{"compound": "gallium mononitride", "system": "(Si_Ga–V_Ga) defect complex, charge +1, spin 3/2, about C1 symmetry, nucleus: Ga with 4 N at 1.93 to 1.94 Å, 1.94 Å from the atom with the most spin", "method": "r²SCAN on HSE06 geometries", "remark": "a state with opposed spins is lower; the ground state is unsure; the isotropic part lacks core polarization; in a test radical the isotropic part was over 25% off the all-electron value", "⁶⁹Ga isotropic hyperfine coupling [MHz]": -34.5, "anisotropic part (A∥ − a_iso)/2 of the ⁶⁹Ga hyperfine interaction [MHz]": 1.03}